* wurtzite ZnO in P63mc, Cu on Zn's site next to N on O's site, charge +3, spin 1/2, about Cs symmetry, nucleus: Cu with 2 O at 1.81 Å and 1 N at 1.88 Å, part of the defect, 1.88 Å from the atom with the most spin: HSE (remark: transition-metal guests' couplings missed their lab check; may be spin-contaminated; much of the isotropic part may be the PAW potential's error; the orbital term is left out, and may be large) isotropic hyperfine coupling constant a_iso for ⁶³Cu 38.5 MHz